DFT results

We ran DFT (r2SCAN) on sulfur trapped by the oxygen vacancy in ruthenia (P42/mnm, No. 136) (remark: not checked against measurements; run without spin, though r2SCAN would give the crystal moments) and found that its common logarithm of the vacancy content per matrix atom that puts half of the S in S–vacancy complexes at 100 °C is -60.9, its common logarithm of the vacancy content per matrix atom that puts half of the S in S–vacancy complexes at 400 °C is -33.9 and its common logarithm of the vacancy content per matrix atom that puts half of the S in S–vacancy complexes at 800 °C is -21.4.